Computed values

RuAl (space group Pm-3m), antisite disorder, long-range order parameter 0.91, where 1 is ordered and 0 random, atoms at rest, averaged over directions by PBEsol + Kubo-Greenwood (remark: not checked against measurements; run without spin, though such a defect may be magnetic) => residual electrical resistivity 48.7 μΩ·cm
a-Rh₈₀C₂₀, melt-quench model, fixed atomic positions by LDA + Kubo-Greenwood on PBEsol geometries (remark: the same calculation in r2SCAN missed its lab check on glasses; some light atoms bonded to each other; not fully relaxed; a learned potential made the glass) => residual electrical resistivity 84.3 μΩ·cm
tetragonal W₂N (space group I4₁/amd), Cl randomly substituted for N, N-site fraction 19%, overall site fraction 6.2/100, no phonons, direction-averaged by PBEsol + Kubo-Greenwood (remark: not checked against measurements; the lattice partly rebuilt itself on relaxing; a cell changed shape, which a film might not allow; not fully relaxed) => residual electrical resistivity 142 μΩ·cm, ratio of residual resistivity ρ_0 to defect content 23 μΩ cm per % of sites
orthorhombic NiSi (space group Pnma), Si lattice sites left vacant at random, Si-site fraction 12%, overall site fraction 6.2/100, no phonons, direction-averaged by PBEsol + Kubo-Greenwood (remark: not checked against measurements; many defects may have changed form on relaxing; a cell changed shape, which a film might not allow) => residual electrical resistivity 87.0 μΩ·cm, ratio of residual resistivity ρ_0 to defect content 14 μΩ cm per % of sites
cubic Ta (space group Im3̄m), Al randomly substituted for Ta, 6.0 defects per 100 lattice sites, static lattice, directionally averaged by PBEsol + Kubo-Greenwood (remark: not checked against measurements) => residual electrical resistivity 30.4 μΩ·cm, ratio of residual resistivity ρ_0 to defect content 5.1 μΩ cm per % of sites
hexagonal Co (space group P6₃/mmc), randomly located nitrogen interstitial defects (N_i), concentration of 3.1 per 100 lattice sites, magnetic moments initialized parallel, no lattice vibrations, isotropic average, spin-up and spin-down channels conducting in parallel by LDA + Kubo-Greenwood on PBEsol geometries (remark: not checked against measurements; spin mixing could raise it) => residual electrical resistivity 22.8 μΩ·cm, ratio of residual resistivity ρ_0 to defect content 7.3 μΩ cm per % of sites
cubic TiC (space group Fm3̄m), Cl randomly substituted for C, C-site fraction 24%, overall site fraction 12.0/100, no phonons, direction-averaged by LDA + Kubo-Greenwood on PBEsol geometries (remark: not checked against measurements) => residual electrical resistivity 132 μΩ·cm, ratio of residual resistivity ρ_0 to defect content 11 μΩ cm per % of sites
cubic RuSi (space group Pm3̄m), disorder due to antisite defects, LRO parameter 0.75, ordered = 1, random = 0, no phonons, orientation-averaged by PBEsol + Kubo-Greenwood (remark: not checked against measurements; the true value may be far higher, owing to localization; the lattice partly rebuilt itself on relaxing; a cell changed shape, which a film might not allow; not fully relaxed) => residual electrical resistivity 277 μΩ·cm
orthorhombic Ni₂Si (space group Pnma), Si lattice sites left vacant at random, Si-site fraction 19%, overall site fraction 6.2/100, no phonons, direction-averaged by r2SCAN + Kubo-Greenwood on PBEsol geometries (remark: not checked against measurements) => residual electrical resistivity 101 μΩ·cm, ratio of residual resistivity ρ_0 to defect content 16 μΩ cm per % of sites
cubic Rh (space group Fm3̄m), P randomly substituted for Rh, 5.8 defects per 100 lattice sites, static lattice, directionally averaged by PBEsol + Kubo-Greenwood (remark: not checked against measurements) => residual electrical resistivity 24.4 μΩ·cm, ratio of residual resistivity ρ_0 to defect content 4.2 μΩ cm per % of sites
cubic AuAl₂ (space group Fm3̄m), Au randomly substituted for Al, Al-site fraction 9%, overall site fraction 5.8/100, no phonons, direction-averaged by LDA + Kubo-Greenwood on PBEsol geometries (remark: not checked against measurements; spin-orbit coupling, which is left out, would probably raise it) => residual electrical resistivity 17.1 μΩ·cm, ratio of residual resistivity ρ_0 to defect content 2.9 μΩ cm per % of sites
hexagonal Ti (space group P6₃/mmc), P randomly substituted for Ti, 3.1 defects per 100 lattice sites, static lattice, directionally averaged by LDA + Kubo-Greenwood on PBEsol geometries (remark: not checked against measurements) => residual electrical resistivity 74.2 μΩ·cm, ratio of residual resistivity ρ_0 to defect content 24 μΩ cm per % of sites